TiNb5Co6 (Immm)
functional: r²SCAN
formation energy from the elements: -0.08 eV per atom

Sc2AgAuAl2 (P3)
functional: r²SCAN+D3(BJ)-ATM
formation energy from the elements: -0.62 eV per atom

Ti6P2O (C2/m)
functional: WC
formation energy from the elements: -1.44 eV per atom

ZnHg3MgTe5 (R3m)
functional: r²SCAN-L
remark: doubtful: it includes the strain energy of another functional's geometry
formation energy from the elements: -0.36 eV per atom

Hg2Ca3As2P2 (Cm)
functional: PET-OMAD-S (machine-learned potential)
formation energy from the elements: -0.74 eV per atom

Sc2SiGeO7 (P21)
functional: SevenNet-0 (machine-learned potential)
formation energy from the elements: -2.88 eV per atom

CrSb3S8 (R-3m)
functional: LDA
remark: doubtful: it includes the strain energy of another functional's geometry
formation energy from the elements: -0.39 eV per atom

Zr2Hf5N7 (I4/mmm)
functional: MACE-MPA-0 (machine-learned potential)
formation energy from the elements: -1.80 eV per atom

Ni7Mo6 (R-3m)
functional: TM
remark: doubtful: it includes the strain energy of another functional's geometry
formation energy from the elements: -0.03 eV per atom

InAu4Sr (F-43m)
functional: PET-OMat-S (machine-learned potential)
formation energy from the elements: -0.45 eV per atom

ZnHg4CdS6 (Cm)
functional: LDA
remark: doubtful: it includes the strain energy of another functional's geometry
formation energy from the elements: -0.43 eV per atom

NaKRbSb (P-3m1)
functional: MACE-MPA-0 (machine-learned potential)
formation energy from the elements: -0.42 eV per atom

PtNi3Co8W4 (I4/mmm)
functional: MACE-MPA-0 (machine-learned potential)
formation energy from the elements: -0.03 eV per atom

Hf2Y4As3P3 (Cm)
functional: r²SCAN
formation energy from the elements: -1.66 eV per atom

Al2Mg6Sr (P4/mmm)
functional: r²SCAN
formation energy from the elements: -0.08 eV per atom

ordered Zr0.75Ti0.25O2 (Cm)
functional: optB88-vdW
remark: doubtful: it includes the strain energy of another functional's geometry
formation energy from the elements: -3.62 eV per atom